At the GGA-PBE level, HfZr2TiO8 (No. 121) shows a formation energy from the elements of -3.35 eV per atom.
At the GGA-PBEsol level, CdSn4S5 (No. 139) ((001) biaxial strain, ε = -0.75%) shows an average volume per atom of 22.8 Å³/atom.
Experimentally, K3Sb (Na3As type, P63/mmc) at ambient pressure has a = 6.025, c = 10.693 Å and a density of 2.35 g/cm³. At the r²SCAN level, K3Sb (P63/mmc) (at 2 GPa) shows a unit-cell parameter a of 5.857 Å, a length of lattice vector c of 10.30 Å, a crystal density of 2.594 g/cc, a mean distance to the closest neighbouring atom of 3.393 Å, a shortest Sb–neighbor distance in the first coordination shell of 3.381 Å and a longest Sb bond length in the first coordination shell of 3.785 Å.
At the WC level, ReNi4 (No. 87) (remark: doubtful) shows an electronic density of states near the Fermi level (within about 0.2 eV) of 0.587 states/eV per atom.